DFT results

| Crystal | Case | Theory | Remark | Result |
|---|---|---|---|---|
| amorphous ternary oxide containing indium and gallium in a mole ratio of 3 to 1 | In atom (bonded to 6 O at 2.07 to 2.38 Å), pristine structure from quench run 7 | HSE06 on r2SCAN geometries | such values missed their lab check, which had only other elements; a learned potential made the glass | ¹¹⁵In NQCC (C_Q) 218 MHz |
| amorphous ternary oxide containing indium and zinc in a mole ratio of 5 to 1 | In atom (with a share of the trapped electrons; neighbours O at 2.19, 2.24, 2.28 and 2.38 Å; nearest metal In at 2.81 Å; 2.91 Å from the defect) at interstitial H (charge -1; as a hydroxyl; nearest metals Zn at 2.4 Å, In at 2.6 Å, In at 2.9 Å, In at 3.0 Å and In at 3.0 Å) | HSE06 on r2SCAN geometries | such values missed their lab check, which had only other elements; a learned potential made the glass; the structure isn't a minimum in HSE06; it may ionize in a larger cell; metals trap two of the electrons, and in HSE06 such forms are almost never as stable as charge +1; includes a lasting rearrangement of the glass | ¹¹⁵In NQCC (C_Q) -258 MHz; quadrupolar asymmetry parameter η$_{Q}$ 0.54 |
| amorphous ternary oxide containing indium and zinc in a mole ratio of 2 to 1 | In atom (bonded to 6 O; 3.80 Å from the defect) at an O vacancy holding two H (charge +2; as one H on metal and a hydroxyl; the missing O was bonded to 4 In; nearest metals In at 1.9 Å, In at 2.0 Å, In at 2.4 Å, In at 2.6 Å and In at 3.3 Å) | HSE06 on r2SCAN geometries | such values missed their lab check, which had only other elements; a learned potential made the glass; includes a lasting rearrangement of the glass; the sign means little, as η is near 1 | ¹¹⁵In NQCC (C_Q) 206 MHz |
| a-InGaZnO (In:Ga:Zn = 10:1:1) | In atom (bonded to 5 O at 2.02 to 2.24 Å), pristine structure from quench run 7 | r²SCAN | such values missed their lab check, which had only other elements; a learned potential made the glass | ¹¹⁵In NQCC (C_Q) -224 MHz; quadrupolar asymmetry parameter η$_{Q}$ 0.79 |